{"formula": "GaAlPSe", "sg": "R3m", "xc": "HSE06", "calculated smallest direct gap [eV]": 2.02}
{"formula": "palladium hydride (Pd3H2)", "sg": "P-3m1", "case": "face: (0 0 1)", "xc": "r2SCAN", "area fraction of {0001} facets in the Wulff shape [%]": 33}